Simulation summary

| Formula | Space group | Theory | Result |
|---|---|---|---|
| Ba2Cu2CoO2S2 | I4/mmm, #139 | DFT-HSE06 | calculated Eg 2.36 eV |
| Be5Te3Se2 | C2, #5 | r2SCAN with independent particles and HSE06's gap | Vd 17.6; polarization-dependent absorption edge shift 0.28 eV; ε∞ (IPA) 6.40; theoretical maximum solar cell efficiency for a film 500 nm thick 0.2 %; absorption coefficient at 589 nm 0.00 per μm |